Computed values

Q: What does ωB97M-V/SMD//B3LYP-D4 with no outer waters give for the water-solvated [Cu(C₂H₈N₂)(OH)] complex (distorted T-shaped, singlet, ligand bound by 2 amine N; ligand, in any protonation state: ethylenediamine)?
A: The lowest Wiberg bond order from Cu to the ligand's amine N is 0.06, the highest Wiberg bond order from Cu to the ligand's amine N is 0.23 and the Wiberg bond order of the Cu–hydroxide bond is 0.28.